Calculated properties

Calculations on MgPb2ZnSe4 in P-42m with LDA yield a lowest Γ-point phonon frequency excluding acoustic modes (imaginary reported as negative) of 25.00 cm-1.
Calculations on kesterite-type CZGeS (under biaxial strain of -3% in the (110) plane) with HSE06 yield a volume of 18 Å^3/atom.
With MACE-MPA-0 (machine-learned potential), we obtain for CdGa4Bi4Se in R3m a volume of 32 Å^3/atom.
With r2SCAN, we obtain for cubic ordered Mg0.25Zn0.75Se in P-43m an enthalpy of formation of -1.0 eV per atom.
Calculations on SrMg5 in F-43m with PBEsol yield a bulk resistivity at room temperature of 16 micro-ohm cm.
With MACE-MPA-0 (machine-learned potential), we obtain for triclinic AlSb3Nb4O16 in P1 (remark: without LO-TO splitting) a maximum zone-center phonon frequency (no LO-TO splitting) of 872 cm-1.
Calculations on trigonal Ti2Ru in P-3m1 with PBEsol yield a net magnetization of 0.3 μB per atom.
With HSE06, we obtain for rhombohedral Pb2MgSnTe4 in R3m a volume of 32 Å^3/atom.
With PBEsol, we obtain for tetragonal Sr4SbTe2Cl in I4/mmm (under biaxial strain of -2.4% in the (100) plane) (remark: without LO-TO splitting) a maximum zone-center phonon frequency (no LO-TO splitting) of 162 cm-1.
Calculations on hexagonal SrCo3Ga2 in P6/mmm with PBEsol (remark: without LO-TO splitting) yield a maximum zone-center phonon frequency (no LO-TO splitting) of 301 cm-1.
Calculations on tetragonal KMg4SbBi2 in P4/mmm (uniaxial [001] strain of +1.6%) with WC (remark: without LO-TO splitting) yield a maximum zone-center phonon frequency (no LO-TO splitting) of 261 cm-1.
Calculations on monoclinic InGaAlP3 in Cm with HSE06 yield a calculated band-gap energy of 2.2 eV.